Computed values

CCSD(T)//ωB97X-D3(BJ) gives gaseous TeH(NMe2) (name: (dimethylamido)hydridotellurium) (remark: not checked against measurements; the ion is at best metastable) an adiabatic ionization energy of 7.55 eV.

PBE0-D3(BJ)//ωB97X-D3(BJ) gives gaseous NMe2 (name: dimethylaminyl radical) (remark: not checked against measurements) an adiabatic ionization energy (the cation is rearranged) of 5.89 eV.

ωB97M-V//ωB97X-D3(BJ) predicts that gaseous LaPhCl (name: chloro(phenyl)lanthanum) (remark: not checked against measurements) has an adiabatic ionization energy of 5.21 eV.

B2GP-PLYP-D3(BJ)//ωB97X-D3(BJ) predicts that gaseous Ta(CH2SiMe3)Cl4 (name: tetrachloro(trimethylsilylmethyl)tantalum) (remark: not checked against measurements; the ion is at best metastable) has an adiabatic ionization energy of 9.05 eV.

PBE0-D3(BJ)//ωB97X-D3(BJ) predicts that gaseous SbCl2(NiPr2) (name: dichloro(diisopropylamido)antimony) (remark: not checked against measurements; the ion is at best metastable) has an adiabatic ionization energy of 7.59 eV.

CCSD(T)//ωB97X-D3(BJ) predicts that gaseous Co(NMe2)2 (name: bis(dimethylamido)cobalt) (remark: not checked against measurements; a ground state's spin is unsure) has an adiabatic ionization energy of 6.88 eV.

PBE0-D3(BJ)//ωB97X-D3(BJ) predicts that gaseous VCl3(NEt2) (name: trichloro(diethylamido)vanadium) (remark: not checked against measurements; the double hybrid and the other functionals disagree; the ion is at best metastable) has an adiabatic ionization energy of 8.19 eV.

ωB97M-V//ωB97X-D3(BJ) predicts that gaseous Sc(NEtMe)(OH) (name: (ethylmethylamido)(hydroxo)scandium) (remark: not checked against measurements) has an adiabatic ionization energy of 5.24 eV.